## SrSeO3(1 0 0) slab [Pnma], 18.7 Å thick layer
DFT (PBEsol) results
calculated lowest direct bandgap: 3.754 eV

## Ge3Si6C [R3m], (11-20) surface, 3.7 Å film
HSE06 hybrid DFT results
calculated lowest direct bandgap: 1.111 eV

## Ba2CaTeO6, (110) slab, slab thickness of about 12 Å
DFT (PBEsol) results
calculated lowest direct bandgap: 2.571 eV

## Cd2ZnSeTe2(1 0 0) slab [I-4m2], 4.4 Å thick layer
HSEsol results
calculated lowest direct bandgap: 2.609 eV